MoCoGe in P6₃/mmc, under 6 GPa pressure / vdW-DF-C09 (remark: doubtful: it includes the strain energy of another functional's geometry) / enthalpy relative to the Pnma structure 76.10 meV/atom
HCl in Pm-3m, under 1.5 GPa pressure / HSE06 hybrid DFT (remark: doubtful: it includes the strain energy of another functional's geometry) / enthalpy relative to the Pnma structure 2044 meV/atom
CS₂ in Pna2₁, under 1.5 GPa pressure / r2SCAN+D4 (remark: doubtful: it includes the strain energy of another functional's geometry) / enthalpy relative to the Pnma structure 5.67 meV/atom
PdSi in P63/mmc, at 3 GPa / HSE12 (remark: doubtful: it includes the strain energy of another functional's geometry) / enthalpy relative to the Pnma structure 200.5 meV/atom